Calculated properties

| Formula | Symmetry | System | Method | Remark | Result |
|---|---|---|---|---|---|
| (010) GaNi2As surface | Pmc21 | 5.7 Å thin film | PBEsol | - | avg. NN distance rNN 2.284 Å; z_max − z_min of the slab's atomic positions 3.928 Å; smallest interatomic separation 2.227 Å |
| rock-salt CaO | Fm-3m | (001) surface, 19.4 Å film | PBE | - | avg. NN distance rNN 2.395 Å; z_max − z_min of the slab's atomic positions 16.88 Å; smallest interatomic separation 2.367 Å |
| (0001) bismuth-I surface | - | 15.5 Å thin film | PBEsol | - | avg. NN distance rNN 3.070 Å; z_max − z_min of the slab's atomic positions 13.39 Å; smallest interatomic separation 3.069 Å |
| (100) ordered Al0.75In0.25 surface | I4/mmm | 10.5 Å thin film | PBE | - | avg. NN distance rNN 2.967 Å; z_max − z_min of the slab's atomic positions 9.261 Å; smallest interatomic separation 2.902 Å |
| (11-20) AlInNSb surface | P3m1 | 3.9 Å thin film | PBEsol | - | avg. NN distance rNN 2.065 Å; z_max − z_min of the slab's atomic positions 3.288 Å; smallest interatomic separation 1.787 Å |
| YTaO4 (yttrium tantalate) | P21 | (100) face, 5.1 Å thin film | PBEsol | - | avg. NN distance rNN 1.965 Å; z_max − z_min of the slab's atomic positions 4.389 Å; smallest interatomic separation 1.837 Å |
| Ru2PtNi | P4mm | (110) surface, 5.7 Å film | PBE | - | avg. NN distance rNN 2.563 Å; z_max − z_min of the slab's atomic positions 3.805 Å; smallest interatomic separation 2.536 Å |
| (100) MgNa2Cl4 surface | Pbam | 17.2 Å thin film | PBEsol | - | avg. NN distance rNN 2.554 Å; z_max − z_min of the slab's atomic positions 16.80 Å; smallest interatomic separation 2.384 Å |
| (0001) SnFe3 surface | P63/mmc | 4.3 Å thin film | PBEsol | - | avg. NN distance rNN 2.452 Å; z_max − z_min of the slab's atomic positions 2.949 Å; smallest interatomic separation 2.357 Å |
| orthorhombic TiNiSi | Pnma | (100) surface, 9.2 Å film | PBE | - | avg. NN distance rNN 2.380 Å; z_max − z_min of the slab's atomic positions 8.878 Å; smallest interatomic separation 2.238 Å |
| Te (tellurium) | - | (100) film, around 11 angstroms thick, outermost tellurium swapped out for sulfur | PBEsol | - | avg. NN distance rNN 2.701 Å; thickness t measured between outermost atomic centres 7.429 Å; nearest-neighbour distance from a substitution site to the rest of the slab 2.590 Å |
| (100) AlSc2N3 surface | Cmc21 | 5.3 Å thin film | PBEsol | - | avg. NN distance rNN 1.966 Å; z_max − z_min of the slab's atomic positions 3.392 Å; smallest interatomic separation 1.917 Å |
| AgCuI2 | P3m1 | (11-20) surface, 4.3 Å film | PBEsol | - | avg. NN distance rNN 2.544 Å; z_max − z_min of the slab's atomic positions 2.857 Å; smallest interatomic separation 2.490 Å |
| GeTe (germanium telluride) | - | (100) film, around 12 angstroms thick, outermost germanium swapped out for lead | LDA | - | avg. NN distance rNN 2.933 Å; thickness t measured between outermost atomic centres 10.51 Å; nearest-neighbour distance from a substitution site to the rest of the slab 3.123 Å |
| (11-20) PbSb2O6-type strontium metaantimonate surface | - | 5.4 Å thin film | PBE | - | avg. NN distance rNN 1.988 Å; z_max − z_min of the slab's atomic positions 4.489 Å; smallest interatomic separation 1.859 Å |
| (11-20) WZrN2 surface | P-6m2 | 5.5 Å thin film | PBEsol | - | avg. NN distance rNN 2.099 Å; z_max − z_min of the slab's atomic positions 4.328 Å; smallest interatomic separation 2.035 Å |
| (11-20) ordered Sc0.5Al0.5N surface | R-3m | 4.5 Å thin film | PBEsol | - | avg. NN distance rNN 2.055 Å; z_max − z_min of the slab's atomic positions 3.089 Å; smallest interatomic separation 1.963 Å |
| (11-20) Al2Ga2InSb5 surface | R3m | 8.8 Å thin film | PBEsol | - | avg. NN distance rNN 2.667 Å; z_max − z_min of the slab's atomic positions 7.725 Å; smallest interatomic separation 2.632 Å |
| Sb2Te3 (antimony telluride) | R-3m | sheet, 2 monolayers | PBE+D3(BJ) | - | avg. NN distance rNN 3.029 Å; thickness t measured between outermost atomic centres 17.37 Å; average layer-to-layer distance 9.992 Å |
| HfNbAlC | P-3m1 | (11-20) surface, 8.0 Å film | PBE | - | avg. NN distance rNN 2.310 Å; z_max − z_min of the slab's atomic positions 6.452 Å; smallest interatomic separation 2.080 Å |
| WVS4 | Pmmn | sheet, 2 layers | rev-vdW-DF2 | - | avg. NN distance rNN 2.365 Å; thickness t measured between outermost atomic centres 9.094 Å; average layer-to-layer distance 6.031 Å |
| (010) SnAl2CdSb4 surface | Cm | 4.5 Å thin film | PBEsol | - | avg. NN distance rNN 2.668 Å; z_max − z_min of the slab's atomic positions 3.214 Å; smallest interatomic separation 2.600 Å |
| (100) CrPAs surface | C2/m | 7.3 Å thin film | PBEsol | doubtful | avg. NN distance rNN 2.339 Å; z_max − z_min of the slab's atomic positions 5.978 Å; smallest interatomic separation 2.280 Å |
| Ga3Al2As5 | R3m | (11-20) surface, 8.1 Å film | PBE | - | avg. NN distance rNN 2.466 Å; z_max − z_min of the slab's atomic positions 6.636 Å; smallest interatomic separation 2.447 Å |
| In3GaTeSe3 | Cm | sheet, 2 layers | PBE+D3(BJ) | - | avg. NN distance rNN 2.614 Å; thickness t measured between outermost atomic centres 13.72 Å; average layer-to-layer distance 8.317 Å |
| (100) orthorhombic copper germanium selenide surface | Imm2 | 4.0 Å thin film | PBEsol | - | avg. NN distance rNN 2.315 Å; z_max − z_min of the slab's atomic positions 2.576 Å; smallest interatomic separation 2.311 Å |
| (100) ordered CdS0.5Se0.5 surface | Pmn21 | 6.3 Å thin film | LDA | - | avg. NN distance rNN 2.478 Å; z_max − z_min of the slab's atomic positions 4.593 Å; smallest interatomic separation 2.422 Å |
| GaP (gallium phosphide) | - | (110) face, 3.9 Å thin film | PBE | - | avg. NN distance rNN 2.306 Å; z_max − z_min of the slab's atomic positions 2.350 Å; smallest interatomic separation 2.306 Å |
| (001) NiPtCo surface | P2/m | 19.2 Å thin film | PBE | - | avg. NN distance rNN 2.539 Å; z_max − z_min of the slab's atomic positions 16.98 Å; smallest interatomic separation 2.510 Å |
| MoP2 | C2/m | (100) surface, 7.4 Å film | PBEsol | - | avg. NN distance rNN 2.401 Å; z_max − z_min of the slab's atomic positions 5.565 Å; smallest interatomic separation 2.264 Å |
| (100) Ni2Y2Ge surface | Immm | 6.1 Å thin film | r2SCAN | - | avg. NN distance rNN 2.550 Å; z_max − z_min of the slab's atomic positions 4.169 Å; smallest interatomic separation 2.316 Å |
| MoPt2 | Immm | (001) surface, 12.4 Å film | PBEsol | - | avg. NN distance rNN 2.697 Å; z_max − z_min of the slab's atomic positions 10.84 Å; smallest interatomic separation 2.674 Å |